First-principles data

Mn4FeNi3Ge4 [Imm2]
functional: r2SCAN
net magnetic moment μ: 1.40 μB per atom

TaRu2Fe [Fm-3m]
functional: r2SCAN
net magnetic moment μ: 1.18 μB per atom

FeCo7 [P-6m2], (11-20) surface, 6.1 Å film
functional: HSE06
net magnetic moment μ: 2.08 μB per atom

CoAuIn [P3m1], (11-20) surface, 8.9 Å film
functional: r2SCAN
net magnetic moment μ: 0.58 μB per atom

TiCo5Al4 [P4/mmm], (101) surface, 11.2 Å film
functional: PBEsol
remark: doubtful: the cells may be in different spin or electronic states, so their differences needn't come from the stated change
net magnetic moment μ: 0.11 μB per atom

RhNi3 [Pm-3m], (111) surface, 8.2 Å film
functional: PBEsol
net magnetic moment μ: 0.71 μB per atom

NpOBr [P4/nmm]
functional: rev-vdW-DF2
net magnetic moment μ: 1.33 μB per atom

AlB2-type CrB2, (10-11) surface, 3.9 Å film
functional: PBEsol
net magnetic moment μ: 0.24 μB per atom

HfZrIrCo [F-43m]
functional: PBEsol
remark: not the ground state
net magnetic moment μ: 0.25 μB per atom

TiMoAl4, (001) film, about 12 Å thick ({001} on the underlying tetragonal axes)
functional: LDA
net magnetic moment μ: 0.00 μB per atom

Mo2VSe6 [Cm]
functional: rVV10
net magnetic moment μ: 0.06 μB per atom

Sc3Mn2PdGe3 [Amm2], (010) surface, 22.5 Å film
functional: vdW-DF2
remark: not the ground state
net magnetic moment μ: 0.47 μB per atom

KH2MnPO5 [Pmn2_1]
functional: PBEsol+U
remark: not the ground state
net magnetic moment μ: 0.50 μB per atom

FePt3Ga [C2/c], (100) surface, 6.5 Å film
functional: r2SCAN
net magnetic moment μ: 0.79 μB per atom

Sr2CuGe2O7 [P-42_1m], (100) surface, 12.4 Å film
functional: r2SCAN
net magnetic moment μ: 0.08 μB per atom

MnFe2Co3 [Cmmm], (010) surface, 8.0 Å film
functional: HSE06
net magnetic moment μ: 2.57 μB per atom

Fe7Ir [I4/mmm], (100) surface, 4.0 Å film
functional: r2SCAN+rVV10
net magnetic moment μ: 2.68 μB per atom

TaNbMoMn [P4mm], (110) surface, 6.6 Å film
functional: r2SCAN+rVV10
remark: doubtful: the cells may be in different spin or electronic states, so their differences needn't come from the stated change
net magnetic moment μ: 0.56 μB per atom

Rh2Co, (0001) film, about 13 Å thick ({111} on the underlying cubic axes), with Ru for the outermost Rh
functional: r2SCAN
net magnetic moment μ: 0.57 μB per atom

GdAlH6 [R-3m]
functional: r2SCAN
net magnetic moment μ: 0.88 μB per atom

EuPd3, (111) film, about 7 Å thick, with Sc for the outermost Eu
functional: HSE06
net magnetic moment μ: 0.50 μB per atom

FePd2Ni5 [I4/mmm], (100) surface, 9.1 Å film
functional: PBEsol
net magnetic moment μ: 0.87 μB per atom

NaTl2CrCl6 [P-3m1]
functional: HSE06
net magnetic moment μ: 0.30 μB per atom

Ti5FeN6 [C2/m], (010) surface, 8.9 Å film
functional: r2SCAN
remark: not the ground state
net magnetic moment μ: 0.29 μB per atom

Fe6Co2N, (101) film, about 8 Å thick (on the ordered crystal's own axes), with Cu for the outermost Co
functional: HSE06
net magnetic moment μ: 2.23 μB per atom

RhCoPt2 [R-3m], (11-20) surface, 5.4 Å film
functional: PBEsol
net magnetic moment μ: 0.70 μB per atom

TiVN [P3m1], (11-20) surface, 7.2 Å film
functional: optB88-vdW
net magnetic moment μ: 0.14 μB per atom

Mn4GeS8 [F-43m]
functional: LDA
net magnetic moment μ: 1.09 μB per atom

MgCo2O3 [Immm]
functional: PBEsol
remark: not the ground state
net magnetic moment μ: 1.00 μB per atom

FePt2 [I4_1/amd], (001) surface, 11.5 Å film
functional: HSE06
remark: doubtful: the cells may be in different spin or electronic states, so their differences needn't come from the stated change
net magnetic moment μ: 1.44 μB per atom

Mn2Ta2O7 [C2/m], (110) surface, 10.5 Å film
functional: HSE12s
remark: not the ground state
net magnetic moment μ: 0.91 μB per atom

MnFe3 [I4/mmm], (100) surface, 6.9 Å film
functional: HSE06
net magnetic moment μ: 3.13 μB per atom